First-principles data

r2SCAN meta-GGA gives Y(SH)S [P2_1/m] an energy of formation of -1.57 eV/atom.
r2SCAN+rVV10 predicts that a TlPb2Cl4F3(10-1) slab [C2/m] (remark: perhaps lowered by a distortion) has a surface energy of 0.18 J/m2.
r2SCAN meta-GGA predicts that Nb2OsB2 [P4/mnc] has a volume of 11.9 Å³/atom.
r2SCAN meta-GGA predicts that a KSc2F7(110) slab [Cmmm] (a different cut) (remark: perhaps lowered by a distortion) has a surface energy of 1.30 J/m2.